compound  space group  theory  mean atomic volume [Å³/atom]
InCrBr7  P-1  r2SCAN+U+rVV10  29.2
GaHfN  Pmn2_1  r²SCAN  14.2